{"formula": "low-density amorphous InGaZnO4 (5.53 g/cm³)", "case": "O atom (bonded to 1 In, 1 Ga and 2 Zn; 3.34 Å from the defect) at interstitial H (charge +1; as a hydroxyl; nearest metals In at 2.6 Å, In at 2.6 Å, Ga at 2.8 Å, Zn at 3.1 Å and In at 3.1 Å)", "xc": "HSE06 on r2SCAN geometries", "remark": "such values missed their lab check; a learned potential made the glass; includes a lasting rearrangement of the glass", "¹⁷O C_Q [MHz]": 1.40}
{"formula": "amorphous In-Zn mixed oxide with a molar In-to-Zn ratio of 1:1", "case": "O atom (neighbours Zn at 1.96 Å (which has 4 O), In at 2.03 Å (5 O), In at 2.13 Å (5 O); 2.53 Å from the defect) at an O vacancy (charge +2; the missing O was bonded to 4 In; nearest metals In at 2.1 Å, In at 2.3 Å, In at 2.6 Å, In at 2.7 Å and Zn at 3.0 Å)", "xc": "HSE06 on r2SCAN geometries", "remark": "such values missed their lab check; a learned potential made the glass; includes a lasting rearrangement of the glass", "¹⁷O C_Q [MHz]": 5.57, "quadrupolar asymmetry": 0.16}
{"formula": "In-Ga-Zn oxide (amorphous, 1:1:4 metal atomic ratio)", "case": "O atom (bonded to 1 In, 1 Ga and 2 Zn at 1.82 to 2.53 Å), defect-free, melt-quenched sample 4", "xc": "LAK on r2SCAN geometries", "remark": "such values missed their lab check; a learned potential made the glass", "¹⁷O C_Q [MHz]": -3.32}
{"formula": "amorphous In-Ga oxide (In:Ga = 2:1)", "case": "O atom (bonded to 2 In and 1 Ga at 1.84 to 2.24 Å), defect-free, quenched sample 1", "xc": "r2SCAN", "remark": "such values missed their lab check; a learned potential made the glass", "¹⁷O C_Q [MHz]": 4.34, "quadrupolar asymmetry": 0.68}